DFT results

We ran r²SCAN on SrZnB2O5 (C2) and found that its highest electromechanical coupling k² in the thickness-shear mode is 9.8 %, its maximum e31,f is 0.71 C m⁻² and its energy-harvesting figure of merit FOM_max is 7.7 GPa.

When La5GaTe8 (I-4) is calculated with r2SCAN+rVV10 and r2SCAN, the highest electromechanical coupling k² in the thickness-shear mode is 5.4 %, the maximum e31,f is 0.75 C m⁻² and the energy-harvesting figure of merit FOM_max is 2.0 GPa.

When ordered ZnTe0.5Se0.5 (P3m1) is calculated with r2SCAN+rVV10 and r2SCAN, the highest electromechanical coupling k² in the thickness-shear mode is 0.7 %, the maximum e31,f is 0.19 C m⁻² and the energy-harvesting figure of merit FOM_max is 0.4 GPa.

We ran r2SCAN+U and HSE06 on VSbO4 (I41md) and found that its highest electromechanical coupling k² in the thickness-shear mode is 0.2 %, its maximum e31,f is 0.24 C m⁻² and its energy-harvesting figure of merit FOM_max is 0.5 GPa.